Calculated properties

When Ba2Cu3S5 (#65) (+2% biaxial strain in the (001) plane) is calculated with N12, the volume is 23.9 Å³ per atom.